{"compound": "monoclinic Hf2ZrMoN4", "space_group": "P2/m", "method": "r2SCAN+rVV10", "remark": "doubtful: it includes the strain energy of another functional's geometry", "E_f [eV atom⁻¹]": -1.69}